Pt at the Si position (Pt<sub>Si</sub>) in β-silicon nitride (charge -3, spin 1/2, about C1 symmetry, nucleus: N with 3 Si at 1.72 to 1.77 Å, 3.13 Å from the atom with the most spin) was studied in HSE06 hybrid DFT, where its nitrogen-14 hyperfine interaction tensor eigenvalue closest to zero equals 5.70 MHz, its principal component of A(¹⁴N) with the second-largest magnitude equals 5.72 MHz, its largest-magnitude principal value of the ¹⁴N hyperfine tensor equals 10.4 MHz and its core-polarization contribution to the ¹⁴N isotropic hyperfine coupling constant equals -1.36 MHz.